BInP₂ [P3m1] by DFT-PBEsol -> density 4.398 g/cm³, mean distance to the nearest neighbour 2.123 Å, lattice constant a 3.600 Å, lattice constant c 6.311 Å, mean distance from the B site to its 4 nearest neighbours 2.108 Å
CuNiSn [I4mm] by DFT-PBEsol -> density 9.395 g/cm³, mean distance to the nearest neighbour 2.590 Å, lattice constant a 3.272 Å, lattice constant c 7.957 Å, mean distance from the Sn site to its 14 nearest neighbours 2.845 Å